Computed values

Calculations on Ti on Al's site in Ga3AlP4 (P-43m) (an ordered alloy) with DFT-HSE06 (remark: this method missed its lab check on levels) yield a spectral width of the emission at T = 300 K (e⁻ capture, initial q = +1) of 0.23 eV.
Calculations on Sb on Se's site in MgZnSe2 (P-4m2) (an ordered alloy) with DFT-HSE06 (remark: not checked against measurements) yield a luminescence band width at 300 K for capture of a hole by the defect with charge -1 of 0.38 eV.
With DFT-HSE06, we obtain for niobium on the magnesium site (NbMg) in cubic ordered Mg$_{0.25}$Zn$_{0.75}$Se (P$\bar{4}$3m) (chemically ordered alloy) a spectral width of the emission at T = 300 K (e⁻ capture, initial q = +2) of 0.32 eV.
Calculations on Cu on Al's site in zinc-blende AlP (F-43m) with DD-RSH-CAM (remark: this method missed its lab check on levels) yield a spectral width of the emission at T = 300 K (e⁻ capture, initial q = 0) of 0.29 eV.